According to binary-encounter-Bethe (BEB) theory on G0W0 levels//ωB97X-D3(BJ), gaseous AlOF (name: fluorooxoaluminium) (remark: not checked against measurements) has a total electron impact ionisation cross-section at 100 eV of 5.80 Å², a total electron impact ionisation cross-section at 200 eV of 4.87 Å², a total electron impact ionisation cross-section at 500 eV of 3.01 Å² and a total electron impact ionisation cross-section at 1000 eV of 1.86 Å². According to r²SCAN+rVV10, the reaction O-ZrI3* + NH3 → O-ZrI2(NH2)* + HI (co-reactant's ligand exchange; following O-H* + ZrI4 → O-ZrI3* + HI; the grafted Zr is bonded to one O and one OH of the surface) on (101) face of α-cristobalite (SiO₂) bearing 4.9 single silanols (≡Si–OH) per square nanometre (1.63 nm² surface cell) has a pre-reaction HOMO level of the slab relative to E_vac of -6.88 eV, a lowest unoccupied orbital energy of the unreacted slab on the vacuum scale of -3.87 eV and an out-of-plane dipole moment change per cell from the starting surface to the transition state (outward positive) of 0.01 e Å. At the r²SCAN+rVV10 level, a shorted capacitor of polar (Pca21) HfO2 (001) between Ti-ended TiN(111) electrodes (8 cation planes thick, rock-salt TiN strained to fit the film, abrupt single-domain model, polarization counted from cubic fluorite, with 1/2 O added for each outermost cation at its top interface, polarized away from the top interface, at the interface that the polarization points toward) (remark: not checked against measurements) shows a 2D density of O(film)···Ti(electrode) close contacts of 12.7 per nm², a minimum distance between O in the film and Ti in the electrode of 1.97 Å, an interatomic distance averaged over O(film)···Ti(electrode) contacts of 2.12 Å, a 2D density of Hf(film)···Ti(electrode) close contacts of 28.0 per nm², a minimum distance between Hf in the film and Ti in the electrode of 2.84 Å and an interatomic distance averaged over Hf(film)···Ti(electrode) contacts of 3.29 Å. At the r²SCAN ΔSCF on HSE06 geometries level, an N atom (bonded to 1 Al at 1.89 Å and 3 Ga at 1.95 to 1.96 Å; 3.2 Å from the defect's centre; 1.0 Å into the Al0.25Ga0.75N from the interface at the Ga face (0001) of GaN) at an N vacancy (charge 0; spin moment 1 μB; 1.6 Å into the GaN from the interface at the Ga face (0001) of GaN) in a stack of epitaxial Al₀.₂₅Ga₀.₇₅N constrained to the in-plane lattice of its GaN(0001) substrate (remark: atoms' shifts narrowly missed their lab check; one small model of the interface; the alloy is an ordered stand-in; the mean of any spin-split line; includes this model's interface dipole) shows a N 1s binding energy minus its average over interior sites of the GaN without the defect of -0.19 eV. At the optB86b-vdW on r²SCAN geometries level, an iridium atom occupying a nitrogen lattice site in cubic HfN (hafnium nitride) (space group Fm3̄m, no. 225) (element-rich limits at μ_i = μ_i(pure element) or where a vacancy formation energy reaches zero, other compounds neglected) (remark: not checked against measurements) shows a solution energy of Ir under Hf-rich conditions, relative to bulk Ir of 3.28 eV and a solution energy of Ir under N-rich conditions, relative to bulk Ir of 4.94 eV. At the r²SCAN+rVV10 on rescaled rev-vdW-DF2 geometries level, Pt substituting for one Ni atom 2.0 Å beneath the (111) surface of ferromagnetic Ni (remark: the same calculation in rev-vdW-DF2 missed its lab check on pure metals) shows a substitution energy of Pt for Ni relative to solid Pt and ferromagnetic bulk Ni of -0.06 eV and an energy of segregation from the corresponding site 4.0 Å deep to this site (negative if favorable) of 0.15 eV. At the PBEsol level, Sn substituting for Al at the coincidence interface of Al-terminated θ-CuAl₂(001) with TiN(001) (1 solute per 0.72 nm², 1:4 surface unit cell match, twist angle 0°, TiN strain 0.3% and 0.3%) (remark: the same calculation in r2SCAN missed its lab check; an idealized interface, with no sites tried inside the TiN) shows a Rice-Wang change in work of separation per solute atom, solute on the TiN fracture surface (negative if embrittling) of 0.54 eV. At the r²SCAN with a full core hole level, an O atom (neighbours In at 2.06 Å (which has 4 O), In at 2.21 Å (5 O), In at 2.21 Å (6 O), In at 2.37 Å (6 O); 2.76 Å from the defect) at an O vacancy (charge +2; the missing O was bonded to 4 In; nearest metals In at 2.2 Å, In at 2.4 Å, In at 2.5 Å, In at 2.5 Å and In at 3.0 Å) in amorphous indium gallium zinc oxide with an atomic ratio of In:Ga:Zn = 3:2:1 (1 eV smearing, energy calibration from the experimental ZnO peak position) (remark: such values missed their lab check; a learned potential made the glass) shows an O K-edge onset energy (σ = 0.25 Mb) of 530.67 eV, an O K-edge XAS intensity-weighted average energy (IWAE, 528–548 eV) of 538.10 eV, an O K-edge XANES peak energy (peak 1 of 3) of 533.6 eV, an O K-edge absorption peak energy (2nd of 3 peaks) of 537.7 eV and an energy of the 3rd of 3 peaks in the O K-edge XAS spectrum of 545.0 eV. At the rev-vdW-DF2 level, the cleavage of Si₃H₈* into SiH₃SiH₂SiH₂* and H* on the (111) face of Ni/Si-terminated NiSi predosed with 1.3 iPr-amd per square nanometre (1.54 nm² cell, iPr-amd: N,N'-diisopropylacetamidinate) (remark: not checked against measurements; an adsorbed state may be short-lived; only a state on top of the layer, and a chemisorbed one may have been missed; it may split as it lands) shows a reaction energy with each species adsorbed separately of -1.18 eV. According to r²SCAN on r²SCAN+rVV10 geometries, an Al atom (in CH3AlClO3; bonded to C and Cl, and to 3 O of the surface) of the adsorbed product of the step O-AlMeCl* + O3 → O-AlCl(CH2-OOOH)* (earlier: AlMe2Cl monomer binds at O-H and loses Me as CH4) on hydroxylated α-Al2O3(0001), with 15.3 bridging OH per nm² (coverage 0.73 per nm²) (remark: the product may have lower forms) has an initial-state Bader charge of Al (no core hole) of 2.43 e, a QTAIM charge of Al in the presence of the core hole, including the hole's charge of 2.66 e and a core-hole-induced increase in the adsorbate's Bader electron count (overestimates CT) of 0.32. According to r²SCAN with a full core hole, an O atom (neighbours Ga at 1.79 Å (which has 4 O), Ga at 1.86 Å (5 O), Ga at 1.95 Å (5 O)) in amorphous Ga2O3 (defect-free, quenched sample 8, 1 eV broadening, energy scale calibrated to ZnO's measured peak) (remark: such values missed their lab check; a learned potential made the glass) has an O K-edge onset energy (σ = 0.25 Mb) of 532.95 eV, an O K-edge XAS intensity-weighted average energy (IWAE, 528–548 eV) of 539.03 eV, an O K-edge XANES peak energy (peak 1 of 3) of 534.5 eV, an O K-edge absorption peak energy (2nd of 3 peaks) of 536.4 eV and an energy of the 3rd of 3 peaks in the O K-edge XAS spectrum of 546.6 eV. According to HSE06, a nickel atom occupying a germanium lattice site in tetragonal germanium dioxide (remark: this method missed its lab check on levels) has a zero-phonon line for hole capture in charge state -2 of 2.19 eV, a Franck–Condon shift for hole capture at charge -2 of 1.06 eV, an average phonon energy for hole capture in charge state -2 of 77 meV, a S (Huang–Rhys, lower bound) for h⁺ capture at q = -2 of 13.9, a classical nonradiative hole-trapping barrier (defect charge -2 before capture) of 0.30 eV and a peak emission energy E_em for hole capture at charge -2 (if radiative) of 1.13 eV.